Computed values

Formula & System & Theory & Remark & Result \\
\hline
Pt5 cluster on Cu(111) & most stable cluster geometry obtained, surface reaction not included & PBEsol & the same calculation in r2SCAN+rVV10 missed its lab check; a larger cell may hold a lower, longer shape & Eb = [n E_adatom/slab − E_cluster/slab − (n − 1) E_slab]/n 0.65 eV; detachment energy of one atom to an isolated adatom 1.14 eV; energy per atom relative to the bulk metal 0.84 eV; E_3 + E_2 − EN (adsorbed clusters, N the total number of atoms) 1.24 eV \\
amorphous WO3 surface bearing 4.1 OH groups per square nanometer, a model of the native oxide on W metal & reaction O-H* + Hf(NMe2)4 → O-Hf(NMe2)3* + HNMe2 (Hf(NMe2)4 = tetrakis(dimethylamido)hafnium) at a full inhibitor layer of acetic acid (bound by AcOH + OH* → C2H3O2* + H2O; 3.4 per nm²), less one molecule per cell,, surface cell area 1.46 nm² & rev-vdW-DF2//r²SCAN+rVV10 & not checked against measurements; from a constrained structure, not a true saddle; may be too low, as electrons probably enter the slab's coarsely sampled conduction band; one patch of a glass that a learned potential made; the constraint may raise the top & ETS − E(separated reactants) -0.51 eV; activation energy from the adsorbed state 0.76 eV; change in transition-state energy on inhibition, inhibited minus uninhibited, most favourable site on each surface 0.59 eV \\